At the DFT (r2SCAN) level, the (0001) surface of Ti₅Si₃B (No. 193) (half a plane of Ti₂B termination above Ti₃Si₃) shows a scalar surface stress ½ Tr f (positive if tensile) of 0.9 N/m.
According to DFT (r2SCAN), the (100) surface of YPtGe (Pnma) (ending in half a plane of Y over Ge, Pt, Pt, Ge and 2 Y) has a scalar surface stress ½ Tr f (positive if tensile) of 0.9 N/m.
At the r²SCAN with HSE06 band edges level, Ni on Mg's site in CuMg2InS4 (I-42m) (in the growth that favours it most) (remark: further charges may be stable) shows a formation energy ΔE_f with the Fermi level at the center of the bandgap of 0.32 eV.
At the DFT (r2SCAN) level, the (120) surface of Nb9O21(PO4) (I-4) (ending in O over O, O, O and O) shows an outward shift δz of outer O atoms with respect to mid-slab of 0.16 Å.